First-principles data

Al4GaAs3Sb2 in R3m | LDA | CBM effective mass: 0.10 m₀
MoTiY2O8 in I-4 | r²SCAN-L | CBM effective mass: 3.10 m₀
AlLa3S6 in P3m1 | HSE06 | CBM effective mass: 1.19 m₀
Cs2Au2Zn2Te3Se in Cm | r²SCAN+D4 (remark: doubtful) | CBM effective mass: 0.31 m₀